DFT results

r2SCAN meta-GGA predicts that indium on the titanium site (In_Ti) in cubic strontium titanium oxide (Pm-3m, #221) has a Bader charge of the In atom (defect charge +1) of 1.97 e.

r2SCAN+rVV10 predicts that a top In atom (originally bonded to 6 F) carrying 3 SCH3 (the surface has 3 F fewer) on (01-12) InF3 (1.17 nm² cell) (remark: a state may be metastable) has a Bader charge of the In atom of 1.80 e, a total Bader charge of the ligands of -1.07 e, an outward displacement of the In atom of 0.36 Å, a length of the In atom's shortest bond to the surface of 2.08 Å and a number of the In atom's remaining bonds to the surface of 3.